With r2SCAN+rVV10, we obtain for Ge(110):H, one H on each top Ge atom, after substituting Cl for 2.2 H per nm² (1.36 nm² surface cell) a Q_Bader (mean) of added Cl bound to 1 Ge of -0.57 e and a r(Cl-Ge), average bond length for added Cl atoms bonded to 1 Ge of 2.199 angstrom.
With r2SCAN+rVV10, we obtain for I-adsorbed W(110) (θ = 10.6 I/nm², initially adsorbate-free surface) (0.85 nm² surface cell) (remark: a rebuilt layer, which a real surface needn't reach) a Q_Bader (mean) of added I bound to 1 W of -0.40 e and a r(I-W), average bond length for added I atoms bonded to 1 W of 2.925 angstrom.
With r2SCAN+rVV10, we obtain for restructured C54 TiSi₂(001) with 3.8 I nm⁻² adsorbed on the initially bare surface (1.57 nm² surface cell) (remark: a rebuilt layer, which a real surface needn't reach; r2SCAN+rVV10's magnetism here may be an artefact) a Q_Bader (mean) of added I bound to 1 Ti of -0.48 e and a r(I-Ti), average bond length for added I atoms bonded to 1 Ti of 2.634 angstrom.
Calculations on initially bare GaN(10-10), after adsorbing 4.1 H per nm² (0.99 nm² cell) with r2SCAN+rVV10 yield a Q_Bader (mean) of added H bound to 1 N of 0.37 e and a r(H-N), average bond length for added H atoms bonded to 1 N of 1.021 angstrom.
Calculations on F-adsorbed Ag(111) (θ = 13.9 F/nm², initially adsorbate-free surface) (0.86 nm² surface cell) with r2SCAN+rVV10 (remark: a rebuilt layer, which a real surface needn't reach) yield a Q_Bader (mean) of added F bound to 4 Ag of -0.73 e and a r(F-Ag), average bond length for added F atoms bonded to 4 Ag of 2.386 angstrom.
With r2SCAN+rVV10, we obtain for a restructured α-cristobalite-phase SiO₂(101) with NH₂ present, after adsorbing 4.9 HCl per square nanometre (1.63 nm² surface cell) (remark: the surface is metastable, as it has a lower form) a Q_Bader (mean) of added Cl bound to 1 Si of -0.78 e and a r(Cl-Si), average bond length for added Cl atoms bonded to 1 Si of 2.035 angstrom.
With r2SCAN+rVV10, we obtain for a-TiO₂(001) (a = anatase), initially bare, with 7.0 O per nm² each replaced by 2 F (1.28 nm² surface cell) (remark: the starting surface has a lower form) a Q_Bader (mean) of added F bound to 1 Ti of -0.57 e and a r(F-Ti), average bond length for added F atoms bonded to 1 Ti of 1.742 angstrom.
With r2SCAN+rVV10, we obtain for AlN(0001) (0.75 ML OH and 0.25 ML H₂O filling the Al top sites) + 1.0 HF adsorbed per nm² (1.00 nm² surface cell) (remark: a rebuilt layer, which a real surface needn't reach; the polar slab has an unscreened field; the starting surface has a lower form) a Q_Bader (mean) of added H bound to 1 N of 0.32 e and a r(H-N), average bond length for added H atoms bonded to 1 N of 1.015 angstrom.
With r2SCAN+rVV10, we obtain for HCl/GeO₂(110) (rutile, 5.6 molecules nm⁻² adsorbed on the clean surface) (1.07 nm² surface cell) (remark: sensitive to the slab's thickness) a Q_Bader (mean) of added Cl bound to 1 Ge of -0.57 e and a r(Cl-Ge), average bond length for added Cl atoms bonded to 1 Ge of 2.253 angstrom.
Calculations on initially bare InP(110), after adsorbing 5.4 I per nm² (1.47 nm² cell) with r2SCAN+rVV10 (remark: a rebuilt layer, which a real surface needn't reach) yield a Q_Bader (mean) of added I bound to 2 In of -0.40 e and a r(I-In), average bond length for added I atoms bonded to 2 In of 2.872 angstrom.
With r2SCAN+rVV10, we obtain for bare tetragonal SrTiO₃(001), TiO₂-ended, after 2.5 O per nm² were each replaced by 2 F (1.21 nm² surface cell) a mean Bader net atomic charge of added fluorine atoms bonded to 2 strontium and 2 titanium of -0.81 e, an average F–Sr bond distance of added F atoms bonded to 2 Sr and 2 Ti of 2.593 angstrom and a mean d(F–Ti) for added F coordinated to 2 Sr and 2 Ti of 2.152 angstrom.
Calculations on initially bare Ru(10-10), after adsorbing 1.1 Br per nm² (0.92 nm² cell) with r2SCAN+rVV10 (remark: r2SCAN+rVV10's magnetism here may be an artefact) yield a Q_Bader (mean) of added Br bound to 2 Ru of -0.39 e and a r(Br-Ru), average bond length for added Br atoms bonded to 2 Ru of 2.528 angstrom.